DFT results

Crystal & Space group & Case & Functional & Result & observed \\
\hline
BiSb3Te6 & Cm, monoclinic & nanosheet, layer count 2 & PBE+D3(BJ) & mean distance to the nearest neighbour 3.027 Å; height between the outermost atoms 17.53 Å; mean spacing of the layers 10.07 Å & - \\
monoclinic HfO2 & - & (001) facet, 5.2-Å-thick slab & LDA & ionization potential 7.5 eV & - \\
δ-WC & - & neutral W-site vacancy, -3% biaxial (0001) strain, 36-atom supercell, C-rich conditions & MACE-MPA-0 (machine-learned potential) & formation energy 4.4 eV & - \\
zinc-blende SiGe & F-43m & - & GFN1-xTB (tight binding) & calculated widest gap near the Fermi level 0.329 eV; calculated gap between filled and empty levels 0.329 eV & Si0.5Ge0.5 (alloy, amorphous): optical gap = 1.45 eV (film, hydrogenated a-Si,Ge:H, about 50 at.% Ge, glow discharge, Tauc plot) \\